Calculations on orthorhombic S2SrZn (space group Pca2_1, orthorhombic) with r²SCAN yield a net magnetic moment μ of 0.00 μ_B/atom.